crystal  symmetry  method  atomic volume [Å^3/atom]
Y5As4Te  Immm  r²SCAN+rVV10  25.3